Relaxed structures from a DFT study of Ga on Si's site near the interface of SiO2 on Si3N4

They can include metastable forms and reference structures, such as a clean host or a free molecule. Learned potentials proposed many of the starting structures, and made any amorphous part.

A periodic cell (GaH11N81O75Si96, net moment 1 μB), relaxed in HSE06:
264
Lattice="11.3 0 0 0 11.3 0 0.0291 0.0511 25.4063" pbc="T T T"
O 8.42 8.897 0.007
O 6.282 10.156 0.142
O 9.046 5.894 0.347
N 1.741 6.523 0.347
Si 6.879 8.648 0.257
Si 3.228 9.76 0.308
O 10.523 10.616 0.333
N 10.705 7.908 0.429
Si 9.649 2.259 0.7
O 4.987 5.936 0.763
N 4.181 8.382 0.835
N 1.687 9.305 0.893
Si 1.154 2.006 1.045
O 11.096 2.958 0.958
Si 6.115 4.816 1.074
N 3.787 11.168 1.098
Si 3.495 3.819 1.216
N 8.317 3.106 1.288
Si 5.517 10.936 1.293
Si 10.015 6.645 1.394
N 6.279 1.06 1.626
O 2.551 2.555 1.637
N 5.092 3.539 1.739
N 9.271 0.882 1.847
N 6.631 7.986 1.839
Si 10.63 11.146 1.898
N 11.258 5.569 1.975
Si 1.583 6.185 2.011
Si 7.785 1.618 2.08
N 0.687 0.892 2.232
N 2.75 4.975 2.273
N 7.119 5.303 2.413
Si 5.042 8.443 2.388
Si 1.318 9.229 2.593
Si 5.528 2.19 2.722
Si 8.048 3.917 2.787
N 5.216 10.081 2.81
Si 7.402 6.933 2.948
N 9.163 7.111 2.887
N 10.991 9.784 2.862
Si 3.769 11.047 2.89
H 10.284 9.063 2.951
N 1.51 7.582 3.097
N 7.091 2.574 3.41
Si 11.016 4.623 3.424
H 3.656 6.892 3.484
N 2.399 10.211 3.521
N 4.318 1.287 3.63
N 0.914 3.439 3.711
N 9.519 3.872 3.708
N 4.42 7.511 3.7
Si 0.727 1.71 3.828
Si 2.43 4.245 3.792
H 9.733 1.847 4.071
N 10.487 1.31 4.464
Si 9.672 6.715 4.521
N 11.185 6.003 4.609
N 6.845 7.381 4.579
N 2.442 5.672 4.687
Si 1.369 6.923 4.727
N 1.973 1.158 4.911
N 3.457 3.535 4.966
Si 3.54 1.874 5.101
N 8.459 5.554 5.102
Si 1.908 10.734 5.108
H 7.432 2.477 5.191
Si 5.264 7.215 5.162
Si 9.06 4.02 5.436
N 0.341 10.419 5.674
Si 10.299 0.317 5.781
N 9.287 7.775 5.836
N 8.083 2.718 5.947
Si 3.321 4.992 5.933
Si 7.806 6.845 5.916
N 4.879 5.672 6.012
N 1.881 7.689 6.211
N 3.083 10.143 6.242
H 10.896 4.976 6.35
N 8.938 10.682 6.266
H 5.563 10.675 6.417
N 10.205 4.293 6.634
N 5.082 8.279 6.554
N 4.189 1.539 6.679
Si 3.374 8.524 6.798
Si 9.31 9.083 6.883
Si 4.292 11.136 6.968
N 10.742 0.849 7.323
N 2.295 5.163 7.348
Si 5.806 5.27 7.421
N 7.018 6.551 7.387
Si 0.364 10.638 7.381
Si 7.488 2.49 7.537
N 6.08 3.543 7.639
Si 1.854 6.786 7.738
N 7.711 9.158 7.726
Si 7.995 10.894 7.74
Si 6.345 8.133 7.846
N 6.812 0.87 7.908
N 10.772 9.279 7.943
N 1.644 0.206 8.138
Si 4.695 2.548 8.082
Si 10.274 3.791 8.23
N 0.607 3.154 8.264
N 3.187 7.685 8.323
Si 0.549 1.492 8.411
N 8.946 2.715 8.495
Si 1.978 4.063 8.617
N 4.228 10.845 8.693
N 4.923 5.539 8.842
N 3.286 3.089 8.876
N 0.604 6.948 8.93
Si 5.679 0.37 9.228
N 8.891 11.159 9.179
Si 0.254 8.6 9.292
Si 4.321 7.011 9.437
Si 2.606 10.968 9.428
N 5.64 8.142 9.457
Si 9.423 1.456 9.571
N 10.24 4.86 9.571
H 5.296 4.979 9.598
N 5.11 1.858 9.701
N 1.704 9.545 9.857
N 11.102 1.267 9.967
N 1.731 4.836 10.148
H 9.395 4.825 10.12
Si 0.265 5.739 10.191
N 6.483 10.645 10.287
Si 3.578 2.294 10.409
N 2.421 0.992 10.66
Si 8.067 11.178 10.67
Si 5.889 9.134 10.836
N 10.918 8.674 10.884
N 8.456 1.574 10.967
N 3.886 6.486 11.029
H 8.814 7.031 11.028
Si 2.944 5.018 11.341
Si 0.662 0.857 11.368
Si 1.187 9.207 11.455
N 3.675 3.469 11.708
N 11.185 6.247 11.828
Si 9.985 7.53 11.761
O 7.072 8.74 11.912
N 4.493 9.16 11.904
N 8.72 10.758 12.226
Si 3.781 7.63 12.312
N 0.96 10.672 12.263
N 2.054 8.011 12.388
Si 9.094 1.172 12.481
N 10.799 1.592 12.592
O 2.248 5.413 12.767
Si 1.169 6.612 12.923
O 5.597 4.724 12.96
Si 7.458 9.932 12.994
N 6.106 11.053 13.02
Si 4.518 3.519 13.263
N 9.61 8.147 13.314
Si 4.631 10.232 13.302
H 10.19 8.951 13.53
O 3.281 11.109 13.498
O 8.042 1.646 13.65
O 5.403 2.224 13.587
N 4.659 7.048 13.756
Si 1.72 10.742 13.783
Si 6.518 1.139 13.941
Si 6.002 5.95 13.936
O 7.451 6.733 13.909
Si 0.117 1.876 14.138
O 1.152 3.103 14.237
O 0.85 6.884 14.5
Si 8.413 7.927 14.52
O 0.96 0.575 14.605
O 3.583 3.707 14.62
N 7.579 9.433 14.642
O 1.519 9.427 14.666
N 4.861 9.543 14.885
O 10.239 2.104 15.196
Si 4.523 7.92 15.244
Si 2.231 3.289 15.446
O 6.171 5.157 15.352
Si 1.536 8.024 15.449
O 6.411 0.526 15.453
Si 6.294 10.189 15.619
O 3.054 7.639 15.829
O 9.118 7.751 15.96
O 2.392 1.875 16.277
O 5.631 7.402 16.336
O 1.548 4.382 16.485
Si 6.323 5.973 16.737
Si 10.23 1.974 16.799
O 10.505 5.789 16.837
O 0.817 8.239 16.869
O 8.727 1.587 17.169
Si 9.301 6.783 17.239
O 6.144 9.969 17.228
O 0.063 0.94 17.284
O 7.824 6.098 17.334
Si 1.67 0.885 17.4
Si 0.215 4.665 17.413
O 10.6 3.355 17.507
O 1.956 10.563 17.507
O 5.475 5.158 17.804
Si 1.205 9.233 18.104
O 4.651 2.798 18.371
Si 7.946 1.799 18.556
O 7.238 3.255 18.636
Si 5.82 10.769 18.608
O 6.819 0.699 18.694
O 9.659 7.497 18.663
O 11.081 9.681 18.735
O 4.37 0.167 18.766
O 2.245 1.555 18.76
Si 5.76 3.91 18.774
O 0.558 5.083 18.921
Si 3.813 1.645 19.145
O 2.061 8.353 19.193
Si 9.968 8.832 19.551
O 9.02 1.484 19.707
O 8.544 9.55 19.772
O 6.017 9.816 19.908
O 5.636 4.566 20.237
O 3.799 6.546 20.287
Si 0.709 4.934 20.522
Si 2.459 7.453 20.503
O 3.927 2.121 20.684
O 1.831 3.789 20.713
Si 7.344 9.807 20.843
O 1.279 6.409 20.961
O 10.595 8.749 21.06
Si 8.91 0.975 21.238
Si 4.78 5.577 21.16
O 10.637 4.471 21.304
Si 3.082 3.197 21.545
O 7.621 11.29 21.484
O 10.188 0.055 21.589
O 2.817 8.482 21.711
O 8.854 2.393 22.021
O 5.782 6.468 22.036
O 7.24 8.662 21.983
O 3.898 4.526 22.058
Si 10.814 9.976 22.131
O 1.087 10.301 22.371
Si 10.006 3.468 22.46
O 2.562 2.338 22.781
O 11.171 2.458 22.932
Si 6.811 7.371 22.889
Si 2.166 9.248 22.963
O 8.104 6.462 23.277
O 10.096 9.496 23.498
Si 1.28 2.767 23.649
O 9.325 4.275 23.699
O 1.197 4.392 23.746
O 1.231 8.212 23.798
O 3.687 6.787 23.974
O 3.197 9.867 24.066
Ga 2.551 5.416 24.315
Si 8.348 5.336 24.432
N 6.159 7.797 24.415
H 9.556 1.803 24.745
O 1.402 1.731 24.901
O 6.934 4.769 25.028
O 3.482 4.071 25.063
Si 4.718 7.207 25.127
Si 9.949 9.319 25.087
Si 1.042 8.086 25.381

A periodic cell (GaH11N81O75Si96, charge +1), relaxed in HSE06:
264
Lattice="11.3 0 0 0 11.3 0 0.0291 0.0511 25.4063" pbc="T T T"
Si 1.095 7.972 -0.002
O 8.475 8.832 0.057
O 6.385 10.132 0.201
Si 6.931 8.602 0.294
Si 3.256 9.741 0.322
O 9.055 5.876 0.391
N 1.907 6.584 0.357
O 10.514 10.607 0.365
N 10.762 7.901 0.478
Si 9.694 2.219 0.712
O 4.993 5.944 0.784
N 4.275 8.406 0.846
N 1.708 9.327 0.902
O 11.106 2.951 1.018
Si 6.094 4.801 1.036
Si 1.165 1.998 1.099
N 3.824 11.147 1.123
N 8.315 3.028 1.218
Si 3.497 3.787 1.227
Si 5.543 10.882 1.311
Si 10.086 6.609 1.388
N 6.282 1.02 1.643
O 2.556 2.526 1.715
N 5.105 3.511 1.738
Si 1.645 6.177 1.918
N 6.714 7.961 1.921
Si 10.654 11.1 1.912
N 9.315 0.871 1.981
N 0.007 5.556 1.978
Si 7.789 1.568 2.057
N 0.642 0.918 2.34
N 2.775 4.945 2.283
N 7.134 5.251 2.367
Si 5.104 8.412 2.402
Si 1.362 9.208 2.582
Si 5.542 2.168 2.717
Si 8.05 3.876 2.679
H 10.33 9.024 2.914
N 11.02 9.765 2.904
N 5.246 10.05 2.853
Si 3.804 11.02 2.903
Si 7.46 6.831 2.962
N 9.212 6.989 2.984
N 1.566 7.568 3.079
N 7.134 2.554 3.386
Si 11.051 4.677 3.387
H 3.888 6.746 3.506
N 2.41 10.22 3.533
N 9.515 3.94 3.593
N 4.341 1.27 3.653
N 4.59 7.438 3.744
H 9.795 1.436 3.762
N 0.917 3.494 3.79
Si 2.47 4.268 3.801
Si 0.745 1.79 3.878
N 10.344 1.654 4.623
Si 9.791 6.718 4.595
N 2.547 5.696 4.686
N 11.281 5.993 4.663
Si 1.47 6.94 4.688
N 7.042 6.882 4.702
N 1.961 1.188 4.942
N 3.47 3.531 4.987
Si 3.555 1.874 5.099
Si 1.905 10.751 5.095
H 7.366 2.209 5.181
Si 9.295 3.274 5.168
Si 5.401 7.076 5.213
N 0.299 10.512 5.633
N 8.898 5.188 5.682
Si 10.231 0.345 5.794
N 8.044 2.42 5.922
N 9.321 7.681 5.942
Si 3.347 4.984 5.953
H 10.861 4.892 6.067
N 4.908 5.622 6.098
Si 7.977 6.573 6.125
N 1.928 7.725 6.171
N 3.079 10.152 6.244
N 8.903 10.662 6.249
N 9.974 4.445 6.391
N 5.181 8.244 6.518
H 5.545 10.643 6.465
N 4.189 1.533 6.676
Si 3.445 8.52 6.744
Si 9.308 9.078 6.897
Si 4.276 11.141 6.986
N 10.684 0.912 7.297
N 2.288 5.205 7.33
Si 0.345 10.709 7.359
Si 7.42 2.437 7.519
Si 5.801 5.225 7.512
N 7.05 6.48 7.519
N 6.054 3.506 7.633
Si 1.878 6.84 7.701
N 7.746 9.141 7.769
Si 7.973 10.885 7.762
N 6.771 0.847 7.932
Si 6.383 8.108 7.87
N 10.778 9.333 7.905
N 1.597 0.307 8.118
Si 4.624 2.547 8.075
N 0.464 3.289 8.053
Si 10.149 3.91 8.177
N 3.235 7.703 8.28
Si 0.489 1.602 8.357
N 8.891 2.786 8.431
Si 1.899 4.11 8.563
N 4.179 10.873 8.709
N 3.166 3.067 8.824
N 4.896 5.505 8.908
N 0.623 7.01 8.886
N 8.896 11.222 9.168
Si 5.627 0.391 9.251
Si 0.252 8.653 9.261
N 10.144 5.029 9.44
Si 4.315 7.02 9.441
Si 2.554 11.031 9.414
N 5.649 8.138 9.463
Si 9.392 1.536 9.554
N 5.037 1.889 9.69
H 5.262 4.982 9.696
N 1.674 9.599 9.819
N 11.086 1.433 9.93
H 9.283 5.065 9.968
N 1.635 4.829 10.11
Si 0.224 5.818 10.136
N 6.47 10.666 10.27
Si 3.505 2.331 10.398
N 2.365 1.033 10.654
Si 8.047 11.229 10.659
N 10.882 8.722 10.834
Si 5.88 9.152 10.84
N 8.422 1.637 10.938
N 3.804 6.515 11.007
H 8.764 7.101 10.978
Si 2.864 5.046 11.314
Si 0.614 0.927 11.353
Si 1.146 9.258 11.427
N 3.61 3.511 11.677
Si 9.934 7.591 11.721
N 11.13 6.3 11.767
O 7.073 8.783 11.903
N 4.477 9.174 11.884
N 0.903 10.723 12.223
N 8.692 10.827 12.213
Si 3.735 7.659 12.299
N 2.004 8.055 12.353
Si 9.05 1.243 12.471
N 10.76 1.657 12.567
O 2.161 5.444 12.729
O 5.543 4.755 12.932
Si 1.105 6.661 12.894
Si 7.443 9.977 12.993
N 6.077 11.083 12.996
Si 4.463 3.555 13.247
N 9.569 8.19 13.278
Si 4.611 10.247 13.29
O 5.334 2.245 13.546
H 10.179 8.961 13.529
O 3.244 11.101 13.452
O 7.977 1.716 13.614
N 4.612 7.072 13.733
Si 1.679 10.771 13.748
Si 6.463 1.177 13.921
Si 5.963 5.978 13.915
O 7.406 6.776 13.874
Si 0.075 1.916 14.131
O 1.076 3.164 14.267
O 0.79 6.931 14.466
Si 8.381 7.953 14.502
O 0.957 0.631 14.553
O 3.522 3.74 14.59
O 1.439 9.462 14.63
N 7.562 9.471 14.634
N 4.846 9.565 14.87
O 10.175 2.052 15.176
Si 4.486 7.944 15.229
O 6.149 5.182 15.321
O 6.373 0.558 15.429
Si 1.48 8.065 15.43
Si 2.187 3.321 15.458
Si 6.272 10.221 15.62
O 3.004 7.682 15.781
O 9.109 7.755 15.923
O 2.367 1.899 16.265
O 5.584 7.409 16.318
O 1.536 4.417 16.505
Si 6.296 5.985 16.72
Si 10.204 1.96 16.788
O 10.494 5.817 16.857
O 0.79 8.271 16.861
O 8.717 1.554 17.19
Si 9.281 6.811 17.231
O 6.131 9.995 17.224
O 0.059 0.95 17.268
O 7.797 6.135 17.309
Si 1.665 0.898 17.399
O 10.567 3.365 17.442
Si 0.188 4.674 17.425
O 1.953 10.575 17.498
O 5.461 5.143 17.772
Si 1.208 9.244 18.11
O 4.649 2.794 18.385
Si 7.939 1.799 18.576
O 7.238 3.259 18.617
O 9.635 7.537 18.647
Si 5.814 10.771 18.627
O 6.811 0.702 18.722
O 4.361 0.161 18.778
O 2.244 1.566 18.755
Si 5.759 3.913 18.766
O 11.092 9.694 18.756
O 0.517 5.033 18.948
Si 3.81 1.642 19.159
O 2.072 8.347 19.181
Si 9.969 8.85 19.563
O 9.009 1.504 19.737
O 8.551 9.574 19.792
O 6.024 9.809 19.918
O 5.657 4.588 20.217
O 3.817 6.555 20.314
Si 0.717 4.921 20.547
Si 2.469 7.453 20.506
O 3.92 2.102 20.7
O 1.844 3.784 20.748
O 1.284 6.406 20.946
Si 7.347 9.813 20.863
O 10.598 8.751 21.072
Si 4.807 5.578 21.172
Si 8.91 0.975 21.263
O 10.656 4.46 21.354
O 7.616 11.297 21.508
O 10.186 0.05 21.61
Si 3.102 3.191 21.572
O 2.806 8.493 21.71
O 5.846 6.453 22.028
O 7.26 8.668 22.009
O 8.88 2.383 22.068
O 3.946 4.505 22.056
Si 10.823 9.974 22.148
O 1.093 10.309 22.398
Si 10.037 3.451 22.504
O 2.59 2.336 22.82
Si 6.848 7.361 22.902
O 11.198 2.446 23
Si 2.168 9.242 22.977
O 8.151 6.458 23.299
O 10.11 9.492 23.523
Si 1.317 2.779 23.693
O 9.354 4.246 23.759
O 1.229 4.394 23.791
O 1.228 8.217 23.813
O 3.794 6.733 23.901
O 3.222 9.841 24.082
Si 8.374 5.329 24.446
Ga 2.552 5.472 24.387
N 6.209 7.768 24.45
H 9.656 1.656 24.802
O 1.422 1.73 24.962
O 6.948 4.758 25.024
O 3.473 4.051 25.086
Si 4.726 7.198 25.11
Si 9.993 9.277 25.104
